{"compound": "orthorhombic beryllium silicon nitride", "system": "Sn incorporated on the Si sublattice, 1 of 8 replaced", "method": "hybrid DFT (HSE06)", "remark": "doubtful: the cell isn't fully relaxed", "substitutional energy [eV]": 4.7}
{"compound": "Pt₂AgAuGa₄", "space_group": "Pm", "method": "SevenNet-l3i5 (machine-learned potential)", "K_0 [GPa]": 94}
{"compound": "Ti₃Ru₂", "space_group": "P4/mmm", "system": "neutral Ti antisite on the Ru site (site 2 of 2), 40-atom host supercell", "method": "r2SCAN+SOC", "DOS near E_F (about ±0.4 eV) [states/eV per atom]": 0.648}
{"compound": "L12 TaIr₃ (311) surface", "space_group": "Pm3̄m", "system": "3.5 Å thick layer", "method": "hybrid DFT (HSE06)", "E_vac − E_F [eV]": 4.6}